Relaxed structures from a DFT study of interstitial Co in InAl3As4 (P-43m)

They can include metastable forms and reference structures, such as a clean host or a free molecule. Learned potentials proposed many of the starting structures, and made any amorphous part.

A periodic cell (Al18As24CoIn6, charge -1), relaxed in r2SCAN with forces of up to 0.27 eV/Å left:
49
Lattice="-5.7807 -5.7807 5.7807 -5.7807 5.7807 5.7807 -5.7807 0 -11.5614" pbc="T T T"
As -7.303 1.478 -7.298
Al -8.678 -2.896 -5.803
In -5.816 -0.041 -5.776
Al -8.697 2.871 -5.806
As -10.09 -4.292 -4.321
As -7.274 -1.574 -4.262
As -10.066 1.48 -4.296
Al -11.58 -2.917 -2.91
Al -8.658 -0.025 -2.918
Al -2.943 0.003 -2.895
Al -11.594 2.881 -2.94
Al -5.775 2.87 -2.914
As -10.1 4.28 -1.556
As -7.316 -4.299 -1.516
As -10.079 -1.511 -1.542
As -4.375 -1.351 -1.485
As -13.081 1.498 -1.536
As -7.282 1.496 -1.54
Al -8.703 2.882 -0.084
Al -8.689 -2.882 -0.029
In -11.618 -0.044 -0.023
In -0.06 -0.032 -0.014
In -5.897 0.001 0.098
As -10.047 1.475 1.378
As -10.075 -4.279 1.451
As -13.102 -1.53 1.503
As -4.284 1.5 1.486
As -7.372 4.205 1.537
As -7.387 -1.503 1.568
Al -5.811 -2.895 2.875
Al -14.488 0.007 2.87
Al -2.905 -0.021 2.859
Al -11.485 2.819 2.938
Al -5.772 2.875 2.889
Al -8.761 0.092 2.957
Co -9.121 2.595 3.341
As -7.307 -4.282 4.257
As -10.107 -1.511 4.282
As -4.289 -1.517 4.256
As -7.21 1.486 4.27
Al -8.707 -2.907 5.745
Al -8.778 2.853 5.687
In -5.804 -0.061 5.801
In -11.63 -0.033 5.804
As -7.358 4.224 7.23
As -7.337 -1.535 7.288
As -10.104 1.49 7.28
Al -8.709 0.01 8.657
As -10.068 -1.497 10.051

A periodic cell (Al18As24CoIn6, charge -2, atomic moments summing to 0.8 μB), relaxed in r2SCAN with forces of up to 0.18 eV/Å left:
49
Lattice="-5.7807 -5.7807 5.7807 -5.7807 5.7807 5.7807 -5.7807 0 -11.5614" pbc="T T T"
As -7.304 -1.493 -9.86
Al -8.667 0.054 -8.583
As -10.051 -1.46 -7.241
As -7.257 1.535 -7.212
Al -8.782 -2.951 -5.696
In -11.569 0.021 -5.741
In -5.792 -0.024 -5.738
Al -8.619 2.912 -5.7
As -10.261 -4.426 -4.41
As -7.347 -1.521 -4.268
As -13.062 -1.452 -4.206
As -10.065 1.535 -4.228
Al -11.526 -2.942 -2.921
Al -5.858 -2.903 -2.869
Al -8.692 -0.009 -2.867
Al -14.431 0.047 -2.828
Al -2.83 0.072 -2.774
Al -11.56 2.91 -2.8
Al -5.791 2.891 -2.844
As -7.365 -4.284 -1.497
As -10.078 -1.516 -1.489
As -4.392 -1.539 -1.472
As -7.303 1.488 -1.494
As -10.047 4.288 -1.47
As -15.689 -1.492 -1.439
As -13.071 1.538 -1.428
Al -8.703 -2.896 0.028
In -11.582 -0.011 0.03
In -5.762 0.055 0.047
Al -8.678 2.884 0.003
As -7.302 -1.482 1.489
As -10.071 1.505 1.535
As -7.285 4.258 1.452
As -10.07 -4.295 1.558
As -13.065 -1.476 1.59
As -4.282 1.548 1.573
Al -14.564 0.069 2.848
Al -5.773 -2.803 2.915
Al -8.698 -0.04 2.921
Al -5.752 2.979 3.001
Co -7.948 3.713 3.662
As -7.297 -4.063 4.324
As -10.113 -1.483 4.335
As -7.331 1.448 4.298
In -6.435 5.177 5.186
In -11.592 0.068 5.822
Al -8.69 -2.799 5.86
Al -8.642 2.968 5.861
As -10.062 1.533 7.332

A periodic cell (Al36As48CoIn12, charge -2, atomic moments summing to 0.8 μB), relaxed in r2SCAN:
97
Lattice="5.7807 11.5614 5.7807 5.7807 5.7807 -11.5614 -5.7807 11.5614 -5.7807" pbc="T T T"
As 1.502 18.843 -15.828
As 1.556 15.779 -13.095
As 4.259 18.847 -13.07
As 4.266 24.621 -13.07
As 4.257 13.054 -13.046
In 0.02 17.326 -11.707
In -0.009 11.575 -11.551
Al -2.86 14.476 -11.556
In 5.766 17.349 -11.552
Al 2.847 20.194 -11.558
In 5.772 23.106 -11.563
Al 2.891 8.671 -11.55
Al 2.899 14.422 -11.531
As 4.277 10.073 -10.072
As 4.259 21.592 -10.069
As 1.522 13.05 -10.04
As 7.282 13.065 -10.043
As -1.47 15.793 -10.039
As 4.289 15.818 -10.045
As 1.547 18.816 -10.024
As 7.282 18.843 -10.037
Co -0.763 18.109 -9.378
Al 2.894 5.788 -8.679
Al 5.758 8.67 -8.688
Al 8.655 11.544 -8.664
Al -2.882 11.563 -8.672
Al -0.003 14.409 -8.665
Al 5.77 14.426 -8.656
Al 2.908 17.32 -8.662
Al 8.673 17.33 -8.658
Al 5.769 20.226 -8.663
Al 2.882 23.089 -8.663
Al 8.669 23.111 -8.662
Al 5.786 25.989 -8.68
Al 0.068 8.761 -8.632
Al 2.815 11.475 -8.633
As 4.245 7.316 -7.343
As 7.258 10.05 -7.277
As -1.501 13.043 -7.26
As 4.232 13.056 -7.311
As 1.491 15.833 -7.273
As 7.282 15.824 -7.275
As 4.273 18.842 -7.273
As 1.494 21.579 -7.294
As 7.273 21.615 -7.279
As 4.264 24.623 -7.301
As 1.658 9.901 -7.191
In 0.089 11.474 -5.876
Al -2.881 8.667 -5.785
In 5.763 11.595 -5.792
Al -2.886 14.428 -5.772
Al 2.883 14.44 -5.772
Al 8.674 14.442 -5.769
In 5.787 17.345 -5.767
Al 2.887 20.234 -5.774
In -0.002 17.34 -5.733
Al 3.655 7.901 -4.952
As -1.502 10.084 -4.311
As 1.469 13.068 -4.291
As 7.293 13.065 -4.261
As -1.516 15.819 -4.254
As 4.277 15.831 -4.268
As 10.063 15.831 -4.279
As 7.279 18.857 -4.27
As 4.272 21.612 -4.277
As 1.369 7.293 -4.216
As 4.257 10.198 -4.235
As 1.524 18.846 -4.248
Al 0.027 2.89 -2.882
Al 2.858 5.834 -2.934
Al -0.066 8.696 -2.873
Al 5.699 8.703 -2.937
Al -2.88 11.549 -2.911
Al 2.858 11.617 -2.868
Al -0.009 14.436 -2.891
Al 5.788 14.454 -2.873
Al 2.906 17.34 -2.869
Al -0.005 20.23 -2.889
As 1.546 4.262 -1.507
As 1.483 10.07 -1.503
As 4.273 13.089 -1.478
As 1.506 15.823 -1.501
As 7.292 15.851 -1.496
As 4.287 18.881 -1.536
As 1.5 21.617 -1.507
As 4.261 7.286 -1.408
In -0.004 0.006 -0.003
In 0.027 5.766 -0.018
Al 2.868 8.68 0.002
In 5.798 11.55 -0.009
Al 2.893 14.455 0.03
In 5.76 17.361 -0.012
As 4.272 10.06 1.505
As 7.302 13.072 1.496
As 4.283 15.835 1.518
As 1.51 18.832 1.493
As 4.269 13.077 4.268

A periodic cell (Al36As48CoIn12, charge -2, atomic moments summing to 0.8 μB), relaxed in r2SCAN with forces of up to 0.14 eV/Å left:
97
Lattice="5.7807 11.5614 5.7807 5.7807 5.7807 -11.5614 -5.7807 11.5614 -5.7807" pbc="T T T"
As 1.3 18.654 -16.036
Al 2.793 17.411 -14.542
Al 2.875 23.046 -14.46
Al 0.008 14.465 -14.405
As 4.267 13.063 -13.07
As 1.526 15.855 -13.062
As 4.239 18.837 -13.098
As 4.233 24.535 -13.098
Al 2.882 14.454 -11.566
In -0.001 17.356 -11.58
In 5.765 17.357 -11.571
Al 2.889 20.23 -11.577
In 5.788 23.148 -11.552
Al 2.897 8.733 -11.536
In 5.786 11.566 -11.549
As 1.5 13.061 -10.057
As -1.492 15.833 -10.076
As 4.264 15.831 -10.073
As 4.277 21.614 -10.066
As 4.288 10.072 -10.023
As 7.3 13.073 -10.036
As 7.29 18.821 -10.045
As 1.513 18.851 -10.049
As 7.291 24.654 -10.045
Al 5.83 8.571 -8.757
Al 2.873 11.543 -8.658
Al -2.83 11.569 -8.667
Al 5.736 14.432 -8.668
Al 0.009 14.46 -8.666
Al 2.898 17.336 -8.668
Al 5.781 20.219 -8.682
Al 2.879 23.112 -8.689
Al 8.662 23.118 -8.674
Al 2.887 5.788 -8.606
Al 8.74 17.385 -8.599
As 4.267 7.321 -7.276
As 7.247 10 -7.308
As 1.481 10.051 -7.269
As -1.501 13.101 -7.287
As 4.233 13.05 -7.281
As 1.505 15.848 -7.28
As 7.177 15.808 -7.278
As 4.266 18.858 -7.285
As 10.053 19.033 -7.284
As 1.501 21.626 -7.279
As 7.27 21.625 -7.291
As 4.259 24.618 -7.293
In 10.907 16.702 -6.431
Al -2.848 8.683 -5.765
Al 2.888 8.679 -5.764
In -0.023 11.573 -5.776
In 5.791 11.555 -5.799
Al 2.888 14.457 -5.771
In -0.023 17.335 -5.763
In 5.796 17.374 -5.761
Al 2.863 20.215 -5.769
In 5.766 23.123 -5.794
Al -2.984 14.352 -5.725
Al 8.732 14.511 -5.749
As 1.499 7.281 -4.271
As 4.276 10.067 -4.271
As 1.507 13.07 -4.262
As 7.296 13.062 -4.302
As -1.534 15.782 -4.309
As 4.28 15.846 -4.276
As 1.473 18.843 -4.258
As 7.312 18.863 -4.254
As 4.283 21.608 -4.294
As -1.507 10.076 -4.249
As 10.041 15.841 -4.114
Al 0.02 2.953 -2.877
Al 2.9 5.763 -2.901
Al -0.011 8.676 -2.892
Al 5.784 8.675 -2.887
Al 2.887 11.555 -2.877
Al -0.022 14.449 -2.886
Al 5.786 14.435 -2.911
Al 2.868 17.33 -2.897
Al 5.771 20.224 -2.887
Al 0.028 20.294 -2.82
As 1.534 4.293 -1.487
As 4.275 7.269 -1.54
As 1.484 10.051 -1.51
As 4.271 13.078 -1.509
As 1.494 15.83 -1.499
As 7.262 15.828 -1.491
As 4.263 18.837 -1.516
As 1.666 21.622 -1.513
Al 2.889 8.653 -0.037
In 5.8 11.597 0.016
Al 2.874 14.438 0.008
Al 8.669 14.444 -0.003
In 5.764 17.344 -0.008
As 4.283 10.033 1.397
As 7.302 13.083 1.538
As 4.266 15.845 1.494
Co 3.619 9.457 3.614

A periodic cell (Al18As24CoIn6, charge -1), relaxed in r2SCAN with forces of up to 0.17 eV/Å left:
49
Lattice="-5.7807 -5.7807 5.7807 -5.7807 5.7807 5.7807 -5.7807 0 -11.5614" pbc="T T T"
As -7.322 -1.501 -9.95
Al -8.692 0.029 -8.607
As -10.09 -1.478 -7.249
As -7.299 1.521 -7.232
Al -8.746 -2.916 -5.75
In -5.81 -0.017 -5.744
In -11.584 0.052 -5.747
Al -8.661 2.911 -5.721
As -10.167 -4.35 -4.325
As -7.344 -1.525 -4.267
As -13.079 -1.473 -4.24
As -10.074 1.532 -4.229
Al -11.584 -2.915 -2.894
Al -5.834 -2.905 -2.877
Al -14.457 0.027 -2.855
Al -8.698 -0.009 -2.868
Al -2.902 0.033 -2.844
Al -11.58 2.908 -2.827
Al -5.804 2.884 -2.844
As -7.34 -4.287 -1.493
As -15.783 -1.511 -1.477
As -10.089 -1.522 -1.499
As -4.35 -1.529 -1.498
As -13.087 1.516 -1.459
As -7.312 1.487 -1.48
As -10.071 4.279 -1.467
Al -8.703 -2.896 0.019
In -11.581 -0.011 0.023
In -5.766 0.024 0.035
Al -8.689 2.883 0.024
As -10.086 -4.281 1.537
As -7.314 -1.494 1.502
As -10.083 1.507 1.526
As -7.311 4.27 1.496
As -13.076 -1.492 1.562
As -4.286 1.53 1.551
Al -5.809 -2.85 2.913
Al -14.517 0.013 2.892
Al -8.714 -0.013 2.901
Al -5.776 2.92 2.944
Co -7.872 3.716 3.745
As -7.33 -4.193 4.298
As -10.099 -1.495 4.315
As -7.341 1.472 4.283
In -5.955 5.64 5.659
Al -8.697 -2.844 5.828
In -11.588 0.037 5.825
Al -8.682 2.923 5.838
As -10.077 1.53 7.325

A periodic cell (Al18As24CoIn6, charge -3), relaxed in r2SCAN with forces of up to 0.12 eV/Å left:
49
Lattice="-5.7807 -5.7807 5.7807 -5.7807 5.7807 5.7807 -5.7807 0 -11.5614" pbc="T T T"
As -7.301 -1.464 -9.81
Al -8.675 0.076 -8.564
As -10.071 -1.439 -7.244
As -7.246 1.536 -7.19
Al -8.797 -2.945 -5.72
In -5.772 -0.034 -5.72
Al -8.61 2.913 -5.691
As -10.261 -4.427 -4.409
As -7.362 -1.541 -4.285
As -13.058 -1.436 -4.212
As -10.084 1.532 -4.241
Al -11.54 -2.941 -2.923
Al -5.878 -2.923 -2.873
Al -8.701 -0.016 -2.888
Al -14.429 0.065 -2.845
Al -11.565 2.909 -2.791
Al -5.796 2.867 -2.838
Al -2.78 0.059 -2.73
As -7.372 -4.315 -1.498
As -4.37 -1.571 -1.542
As -10.088 -1.522 -1.501
As -7.304 1.453 -1.503
As -10.049 4.267 -1.467
As -15.646 -1.473 -1.43
As -13.072 1.535 -1.427
Al -8.709 -2.912 0.011
In -11.585 -0.019 0.029
In -5.713 0.007 0.014
Al -8.672 2.855 -0.008
As -7.31 -1.491 1.451
As -10.086 1.493 1.524
As -7.334 4.216 1.475
As -10.046 -4.305 1.576
As -13.06 -1.486 1.599
As -4.294 1.561 1.58
Al -5.775 -2.781 2.894
Al -8.717 -0.078 2.9
Al -14.57 0.052 2.855
Al -5.758 3.019 3.037
Co -7.836 3.782 3.777
As -7.394 1.456 4.229
As -7.282 -4.014 4.336
As -10.139 -1.494 4.334
In -6.39 5.221 5.236
In -5.849 0.066 5.766
Al -8.602 3.025 5.848
Al -8.698 -2.779 5.866
In -11.622 0.024 5.864
As -10.057 1.557 7.306

A periodic cell (Al18As24CoIn6, charge +1, atomic moments summing to 1.9 μB), relaxed in r2SCAN with forces of up to 0.18 eV/Å left:
49
Lattice="-5.7807 -5.7807 5.7807 -5.7807 5.7807 5.7807 -5.7807 0 -11.5614" pbc="T T T"
As -7.321 1.512 -7.264
In -5.693 0.05 -5.873
Al -8.69 -2.881 -5.792
Al -8.687 2.894 -5.751
As -10.189 -4.303 -4.309
As -7.257 -1.389 -4.306
As -10.089 1.517 -4.27
Co -8.345 -3.22 -3.219
Al -11.635 -2.874 -2.881
Al -5.766 -2.88 -2.878
Al -2.9 0.016 -2.88
Al -8.688 0.06 -2.876
Al -11.588 2.898 -2.893
Al -5.812 2.894 -2.876
As -15.811 -1.527 -1.528
As -10.045 -1.525 -1.519
As -4.27 -1.494 -1.496
As -13.076 1.517 -1.487
As -7.294 1.516 -1.473
As -10.039 4.252 -1.525
As -7.251 -4.301 -1.381
In -11.566 0.007 0.001
In -5.783 -0.009 0.001
Al -8.672 2.899 0.023
Al -8.678 -2.871 0.067
As -10.08 -4.265 1.53
As -13.07 -1.489 1.508
As -7.291 -1.474 1.53
As -1.53 -1.496 1.52
As -10.072 1.514 1.512
As -4.295 1.503 1.505
As -7.3 4.285 1.525
Al -5.802 -2.885 2.901
Al -14.451 0.003 2.885
Al -8.672 0.029 2.904
Al -2.912 0.014 2.895
Al -5.793 2.88 2.893
As -7.298 -4.267 4.288
As -10.036 -1.527 4.253
As -4.29 -1.497 4.272
As -7.29 1.513 4.295
In -5.838 5.678 5.689
Al -8.678 -2.897 5.802
In -11.468 -0.095 5.839
In -5.788 -0.005 5.779
Al -8.68 2.893 5.788
As -7.313 -1.478 7.286
As -10.068 1.526 7.3
Al -8.679 0.028 8.675

A periodic cell (Al18As24CoIn6, atomic moments summing to 1.1 μB), relaxed in r2SCAN with forces of up to 0.14 eV/Å left:
49
Lattice="-5.7807 -5.7807 5.7807 -5.7807 5.7807 5.7807 -5.7807 0 -11.5614" pbc="T T T"
As -7.329 1.491 -7.269
In -5.66 0.064 -5.87
Al -8.655 -2.884 -5.755
In -11.56 -0.006 -5.779
Al -8.701 2.879 -5.76
As -7.279 -1.374 -4.406
As -10.085 1.5 -4.256
As -10.093 -4.243 -4.243
Al -11.658 -2.888 -2.895
Co -8.308 -2.922 -2.92
Al -5.878 -2.893 -2.894
Al -14.462 0.013 -2.874
Al -8.656 -0.015 -2.905
Al -2.909 0.001 -2.889
Al -11.597 2.884 -2.888
Al -5.827 2.882 -2.891
As -10.067 -1.555 -1.55
As -10.035 4.259 -1.557
As -4.304 -1.524 -1.533
As -13.074 1.495 -1.483
As -7.305 1.493 -1.488
Al -8.643 -2.889 -0.008
In -11.542 -0.004 0.004
In -5.771 -0.005 -0.012
Al -8.687 2.893 -0.001
As -10.054 -4.243 1.52
As -13.074 -1.503 1.485
As -7.296 -1.477 1.496
As -1.527 -1.498 1.511
As -10.084 1.528 1.519
As -4.29 1.506 1.51
As -7.301 4.273 1.513
Al -5.819 -2.88 2.891
Al -14.412 0.032 2.879
Al -8.683 0.02 2.882
Al -2.924 -0.013 2.903
Al -5.804 2.881 2.899
As -10.049 -1.533 4.243
As -7.296 -4.286 4.28
As -4.298 -1.528 4.281
As -7.298 1.498 4.29
As -4.281 4.266 4.274
As -13.058 1.384 4.413
Al -8.684 -2.904 5.777
Al -8.684 2.903 5.77
In -5.787 5.762 5.776
In -11.449 -0.084 5.857
As -7.33 -1.483 7.269
As -10.051 1.536 7.31

A periodic cell (Al36As48CoIn12, charge +1, atomic moments summing to 1.9 μB), relaxed in r2SCAN:
97
Lattice="5.7807 11.5614 5.7807 5.7807 5.7807 -11.5614 -5.7807 11.5614 -5.7807" pbc="T T T"
As 1.501 15.828 -13.068
Al 2.907 8.654 -11.562
In -0.015 11.587 -11.57
In 0.001 17.349 -11.568
Al 2.895 20.224 -11.567
Al 2.884 14.463 -11.545
As 4.276 10.052 -10.058
As 1.511 13.06 -10.053
As -1.495 15.839 -10.058
As 4.286 15.846 -10.057
As 1.515 18.85 -10.055
As 4.314 21.612 -10.058
Al 2.897 5.771 -8.667
Al 0.013 8.681 -8.674
Al 5.782 8.664 -8.668
Al -2.885 11.552 -8.666
Al 2.891 11.551 -8.668
Al 0 14.445 -8.672
Al 5.781 14.451 -8.669
Al 2.876 17.321 -8.676
Al 0.002 20.228 -8.675
Al 2.901 23.118 -8.665
Al 5.776 25.999 -8.662
Al 5.73 20.174 -8.613
As 4.269 7.288 -7.292
As 1.505 10.058 -7.276
As 7.282 10.054 -7.278
As -1.512 13.069 -7.293
As 4.267 13.073 -7.294
As 1.499 15.829 -7.282
As 7.28 15.846 -7.285
As 4.237 18.817 -7.257
As 1.512 21.611 -7.291
As 7.285 21.617 -7.298
As 4.255 24.641 -7.29
Al 2.887 2.9 -5.767
In -0.007 5.807 -5.797
Al 2.89 8.664 -5.78
In -5.768 11.559 -5.769
In -0.006 11.569 -5.78
In 5.774 11.568 -5.783
Al -2.887 14.444 -5.78
Al 2.887 14.447 -5.778
Al 8.656 14.468 -5.768
In -0.002 17.349 -5.788
In 5.784 17.339 -5.759
Al 2.883 20.237 -5.763
As 1.508 7.28 -4.269
As -1.506 10.048 -4.282
As 4.28 10.049 -4.284
As -4.268 13.068 -4.268
As 1.506 13.069 -4.266
As 7.295 13.059 -4.273
As -1.497 15.836 -4.281
As 4.271 15.83 -4.27
As 10.066 15.83 -4.275
As 1.508 18.84 -4.266
As 7.296 18.85 -4.27
As 4.287 21.621 -4.282
Al 0 2.874 -2.875
Al 2.894 5.77 -2.89
Al 0.016 8.683 -2.897
Al -2.897 11.542 -2.898
Al 2.886 11.541 -2.905
Al -0.007 14.444 -2.885
Al 5.798 14.457 -2.898
Al 2.896 17.337 -2.879
Al 0.013 20.248 -2.906
Al -2.827 5.827 -2.828
As -1.558 18.895 -1.558
As 1.505 4.271 -1.506
As -1.474 7.322 -1.474
As 4.267 7.292 -1.514
As 1.506 10.065 -1.495
As 4.305 13.036 -1.544
As -1.524 13.069 -1.524
As 1.504 15.831 -1.467
As 7.281 15.84 -1.495
As 4.272 18.86 -1.526
As 1.507 21.611 -1.497
Al 2.949 14.393 -0.05
In -0.073 17.424 -0.074
In 0.014 5.772 0.013
Al 2.893 8.67 0.001
In -0.017 11.578 -0.018
In 5.803 11.559 0.003
Al 2.899 20.218 -0.005
As 1.51 7.292 1.51
As 4.277 10.065 1.498
As 1.511 13.084 1.511
As 7.292 13.069 1.516
Co 1.528 15.826 1.529
As 4.265 15.836 1.503
As 1.516 18.812 1.515
Al 2.873 5.757 2.873
Al 2.907 11.561 2.907
As 4.282 13.061 4.281

A periodic cell (Al36As48CoIn12, charge -1), relaxed in r2SCAN:
97
Lattice="5.7807 11.5614 5.7807 5.7807 5.7807 -11.5614 -5.7807 11.5614 -5.7807" pbc="T T T"
Al 0 14.474 -14.472
As 1.5 15.84 -13.06
Al 2.896 14.43 -11.575
In 0.003 17.357 -11.558
Al 2.883 20.254 -11.556
Al 2.889 8.67 -11.522
As 1.506 13.07 -10.052
As -1.496 15.837 -10.057
As 4.269 15.837 -10.072
As 1.514 18.855 -10.05
As 4.256 21.633 -10.064
As 4.298 10.06 -10.047
Al 0.007 8.676 -8.679
Al 5.793 8.676 -8.667
Al 2.89 11.552 -8.675
Al 0.01 14.456 -8.662
Al 5.781 14.459 -8.682
Al 2.915 17.353 -8.665
Al 0.007 20.243 -8.669
Al 5.851 20.287 -8.728
Al 2.872 23.115 -8.685
As 4.273 7.295 -7.292
As 1.506 10.057 -7.278
As 7.28 10.071 -7.285
As -1.511 13.075 -7.288
As 4.261 13.081 -7.303
As 7.279 15.819 -7.269
As 1.511 15.85 -7.282
As 4.306 18.894 -7.332
As 1.497 21.632 -7.274
As 4.244 24.661 -7.324
As 7.281 21.619 -7.172
Al 2.884 2.894 -5.773
Al -2.909 8.692 -5.781
Al 2.9 8.677 -5.77
In 0.005 11.575 -5.778
In 5.775 11.584 -5.786
Al 8.669 14.445 -5.773
Al -2.885 14.456 -5.768
Al 2.894 14.461 -5.774
In -0.002 17.364 -5.789
In 5.776 17.375 -5.806
Al 2.91 20.234 -5.802
In 5.74 23.18 -5.803
As 1.51 7.288 -4.277
As -1.498 10.06 -4.282
As 4.282 10.071 -4.272
As -4.276 13.062 -4.277
As 1.513 13.075 -4.268
As 7.275 13.079 -4.266
As -1.502 15.853 -4.285
As 4.29 15.851 -4.287
As 10.054 15.854 -4.287
As 1.516 18.861 -4.29
As 4.29 21.623 -4.289
As 7.291 18.829 -4.25
Al 0.039 2.892 -2.891
Al 2.888 5.771 -2.892
Al -0.015 8.648 -2.886
Al -2.896 11.553 -2.896
Al 2.899 11.573 -2.867
Al 0.007 14.474 -2.899
Al 5.762 14.452 -2.873
Al 2.878 17.335 -2.913
Al 8.67 17.326 -2.879
Al 0.008 20.226 -2.895
Al 2.904 23.107 -2.893
As -1.556 7.256 -1.555
As 1.518 4.279 -1.483
As 4.261 7.301 -1.521
As 1.492 10.054 -1.515
As -1.533 13.102 -1.536
As 4.232 13.114 -1.474
As 7.278 15.839 -1.495
As 1.502 15.852 -1.53
As -1.506 18.853 -1.507
As 4.238 18.881 -1.54
As 1.497 21.632 -1.511
In 5.765 17.399 -0.05
In -0.026 5.8 -0.028
Al 2.881 8.677 0
In -0.044 11.578 -0.048
In 5.759 11.595 -0.006
In 0.018 17.335 0.014
Al 2.838 14.511 0.069
As 1.5 7.283 1.499
As 4.295 10.04 1.495
As 1.502 12.956 1.503
As 7.312 13.049 1.511
As 4.399 15.849 1.5
As 1.499 18.885 1.499
Co 2.425 14.933 2.407
Al 2.831 17.273 2.828
Al 2.892 5.787 2.89
Al 2.887 11.514 2.886
As 4.233 13.105 4.232
In 5.755 11.592 5.75

A periodic cell (Al36As48CoIn12, atomic moments summing to 1.1 μB), relaxed in r2SCAN with forces of up to 0.13 eV/Å left:
97
Lattice="5.7807 11.5614 5.7807 5.7807 5.7807 -11.5614 -5.7807 11.5614 -5.7807" pbc="T T T"
As 1.394 18.833 -15.826
Al 0.025 14.463 -14.449
As 1.538 15.862 -13.096
As 4.273 24.657 -13.057
As 4.257 18.832 -12.946
Al 2.896 8.674 -11.559
In 0.012 11.576 -11.575
Al -2.877 14.461 -11.56
Al 2.891 14.462 -11.581
In 0.023 17.351 -11.587
Al 2.887 20.251 -11.499
As 4.266 10.084 -10.069
As 1.519 13.076 -10.066
As 7.273 13.088 -10.051
As 4.286 15.848 -10.079
As -1.487 15.851 -10.07
As 1.488 18.855 -10.033
As 4.287 21.65 -10.037
Al 2.898 5.781 -8.671
Al 0.007 8.669 -8.676
Al 5.73 8.687 -8.669
Al -2.872 11.562 -8.686
Al 2.883 11.562 -8.675
Al 8.671 11.604 -8.667
Al 0 14.446 -8.695
Al 5.771 14.463 -8.67
Al 2.906 17.347 -8.689
Al 5.783 20.237 -8.671
Al 2.896 23.135 -8.658
As 4.255 7.295 -7.276
As 7.316 10.031 -7.312
As 1.504 10.055 -7.287
As -1.502 13.075 -7.307
As 4.277 13.065 -7.297
As 1.544 15.805 -7.322
As 7.285 15.842 -7.285
As 4.271 18.857 -7.294
As 1.504 21.625 -7.282
As 7.294 21.616 -7.291
As 4.28 24.649 -7.294
In 0.097 17.375 -5.873
In 0.005 5.786 -5.791
Al 2.885 8.673 -5.773
In 0 11.577 -5.788
In 5.804 11.564 -5.802
Al 2.908 14.438 -5.776
Al 8.671 14.465 -5.768
In 5.785 17.356 -5.785
Al 2.901 20.245 -5.78
Al -2.841 14.437 -5.745
As 1.518 7.274 -4.273
As -1.472 10.02 -4.31
As 4.292 10.066 -4.296
As 1.518 13.065 -4.279
As 7.293 13.07 -4.273
As 4.287 15.836 -4.287
As 10.072 15.845 -4.275
As -1.475 15.976 -4.31
As 1.526 18.848 -4.275
As 7.297 18.85 -4.274
As 4.297 21.626 -4.289
Co -2.472 14.02 -3.304
Al -2.82 11.557 -2.954
Al 0.019 2.9 -2.892
Al 2.895 5.76 -2.887
Al 0.006 8.646 -2.902
Al 5.771 8.683 -2.885
Al 2.907 11.56 -2.908
Al -0.042 14.428 -2.939
Al 5.786 14.453 -2.893
Al 2.886 17.312 -2.892
Al 0.002 20.227 -2.905
As 1.529 4.255 -1.484
As -1.506 7.286 -1.513
As 4.267 7.29 -1.511
As 1.538 10.028 -1.535
As 4.271 13.074 -1.519
As 1.476 15.812 -1.529
As 7.294 15.836 -1.51
As 4.273 18.837 -1.53
As 1.536 21.595 -1.533
In -0.012 23.073 -0.076
In 0.017 5.782 -0.012
Al 2.902 8.665 0.013
In 0.087 11.513 0.009
In 5.786 11.58 -0.004
Al 2.89 14.46 -0.015
In 0.006 17.343 -0.017
Al 2.904 20.207 -0.007
As 4.285 10.068 1.501
As 1.523 13.08 1.509
As 7.301 13.074 1.505
As 4.286 15.836 1.493
As 1.511 18.843 1.501
Al 2.894 11.562 2.893
Al 2.9 17.335 2.882
As 4.276 13.083 4.259
